DFT results

| Compound | Case | Method | Remark | Y 3d5/2 XPS binding energy on the vacuum scale with single-line experimental calibration [eV] |
|---|---|---|---|---|
| (111)-oriented bixbyite Y2O3 with a bare surface | surface Y atom (bonded to 5 O; 0.8 Å below the surface's top heavy atom; one of 12 alike) | PBEsol ΔSCF on r²SCAN+rVV10 geometries | its lab check passed, but had no case like this; its calibration, in a metal, may not carry over; less sure for a transition metal in a compound | 160.71 |